Simulation summary

Formula & Space group & Method & Magnetic moment [Bohr magnetons per atom] \\
\hline
Li2SrCdP2 & Pmc21 & PBEsol & 0.00 \\
TlFe2Se2 & C2/m & r2SCAN & 0.00 \\